DFT results

* zinc-blende CdTe [F-43m], +1.5% biaxial strain in the (001) plane: PBE energy relative to the unstrained cell 1.887 meV/atom, mean in-plane stress, positive in tension 0.548 GPa
* cubic boron nitride, (001) plane strained biaxially by +0.5%: non-SCC DFTB (tight binding) energy relative to the unstrained cell 0.680 meV/atom, mean in-plane stress, positive in tension 3.398 GPa
* alpha-ditantalum carbide, +3% axial strain in the [0001] direction: MACE-MPA-0 (machine-learned potential) energy relative to the unstrained cell 15.10 meV/atom, uniaxial stress, positive in tension 11.33 GPa
* ordered Mg₀.₇₅Zn₀.₂₅O [#139], (001) plane strained biaxially by +3.6%: PBE energy relative to the unstrained cell 17.84 meV/atom, mean in-plane stress, positive in tension 7.788 GPa